First-principles data

According to DFT (PBEsol), Ti2Zr4N3 (Cm) (cell parameters taken from Ti2Nb4N3) has a density of states within about 0.2 eV of the Fermi energy of 0.794 states/eV per atom.
At the r2SCAN meta-GGA level, Cu3NCl2I (Pm) (remark: without LO-TO splitting) shows a highest-frequency Γ mode without LO–TO splitting of 677 cm^-1.
At the SG4 level, Zr2Zn3In (Pmm2) shows an average volume per atom of 17.9 Å³/atom.
According to HLE17, AlB4N5 (I-4m2) has a theoretical direct band gap of 4.905 eV.
At the DFT (PBEsol) level, LiCuHfBr6 (R3) (remark: doubtful) shows a conduction-band effective mass of 1.50 m_0.
At the r2SCAN meta-GGA level, Zr2Ti3VO2 (Imm2) (-1.2% uniaxial strain parallel to [010]) shows a longest center-to-vertex distance in the Zr coordination polyhedron of 2.320 Å and an average strain perpendicular to the loading direction of 0.260 %.
At the LAK level, Cs2FeCdC6N6 (Fm-3m) (2 GPa) shows an average volume per atom of 19.1 Å³/atom.
According to DFT (PBEsol), Sc2ZrIn (Pmmm) has a cell parameter a of 3.191 Å, a lattice parameter b of 4.342 Å, a lattice parameter c of 6.389 Å, a volumetric mass density of 5.551 g/cm³ and a mean nearest-neighbor separation of 3.126 Å.